Computed values

## Ir(111) with one fcc-bound O atom per four top-layer Ir atoms (2×2 periodicity), surface Ir atom (bonded to 9 Ir, and to O of the adsorbate; 1.2 Å below the adsorbate-free surface's top heavy atom; one of 2 alike) beside reacted O3 (split into O2 (on Ir) and O (on Ir)), areal coverage of 0.98 per square nanometer
r²SCAN+rVV10 results
remark: other products may be lower
d_min(Ir–Ir): 2.68 angstrom
maximum bond distance r_max(Ir–Ir): 2.76 angstrom
d(Ir–O_ads): 2.01 angstrom